We ran DD-PBE0 on HSE06 geometries on the Au-N pair ($\mathrm{Au_{Si}}$–$\mathrm{N_{Si}}$) in diamond cubic Si (charge +1, spin 1/2, about C1 symmetry, nucleus: Si with 3 Si at 2.32 to 2.37 Å and 1 Au at 2.42 Å, 4.07 Å from the atom with the most spin) and found that its spin-up minus spin-down electron count in the atom's Voronoi cell is 0.152 electrons. We ran PBEsol on HSE06 geometries on the P-H pair ($\mathrm{P_{C}}$–$\mathrm{H_{i}}$) in 4H-SiC (space group P6$_3$mc) (4H polytype, charge +1, spin 1/2, on the hexagonal site of C, about Cs symmetry, nucleus: Si with 3 C at 1.85 to 1.86 Å and 1 P at 2.18 Å, 3.88 Å from the atom with the most spin) (remark: this charge is never the stable one) and found that its spin-up minus spin-down electron count in the atom's Voronoi cell is 0.092 electrons.